Computed values

Formula, Method, Remark, Result
SiO_ads → O_ads + Si_ads on the (10-15) surface of ruthenium, rev-vdW-DF2, this method missed its lab check; the saddle has no imaginary mode on a rigid slab, energy barrier for the surface reaction from the adsorbed initial state 1.08 eV; saddle-point energy with respect to the gaseous reactant -3.10 eV
elementary step MoO2(CH3)Cl* + * → MoO2Cl* + CH3* on Mo(110), RPBE//rev-vdW-DF2, "the barrier may be too low, as DFT didn't follow the whole path", energy barrier for the surface reaction from the adsorbed initial state 0.42 eV